{"formula": "low-density amorphous InGaZnO4 (4.75 g/cm³)", "case": "H atom (neighbours Ga at 1.56 Å (which has 3 O); nearest O at 2.71 and 2.83 Å) at interstitial H (charge -1; as H on metal; nearest metals Ga at 1.6 Å, Ga at 3.3 Å, Zn at 3.5 Å, Zn at 3.5 Å and Ga at 3.6 Å)", "xc": "LAK on r2SCAN geometries", "remark": "such values missed their lab check, which had only other elements; a learned potential made the glass; usually not the lowest form at this charge; includes a lasting rearrangement of the glass", "electric quadrupole coupling constant C_Q of the ²H nucleus [MHz]": 0.079, "electric-field-gradient (EFG) asymmetry η": 0.03}
{"formula": "the aqueous oxidation of the Si-Si bond of SiH(OH)-SiH2 in the ring SiH(OH)(SiH2)4 (a cluster model of amorphous silicon) by H2O2", "case": "3 further explicit waters, etchant at 1 mol/L, multistep oxidation", "xc": "ωB97M-V/C-PCM//B3LYP-D4", "remark": "this method missed its lab check", "G(reactant complex) − G(separated reactants) at 25 °C [kJ mol⁻¹]": 26.5, "ΔG‡(TS1) relative to separated reactants (Si–O formation + 3 H transfers, 25 °C) [kJ mol⁻¹]": 81.1, "relative Gibbs energy of the intermediate adduct (25 °C, separated reactants taken as zero) [kJ mol⁻¹]": 65.4, "Gibbs energy at 25 °C of the second activated complex (formation of Si–O, scission of Si–Si and O–O, transfer of hydrogen) taking the separated reactants as zero [kJ mol⁻¹]": 85.0, "free energy of the product complex with respect to the isolated reactants at 25 °C [kJ mol⁻¹]": -511.7}